First-principles data

1. PbVO3 (P4mm): r2SCAN+U absolute value of the spin moment μS at the V site (SOC included) 0.71 Bohr magnetons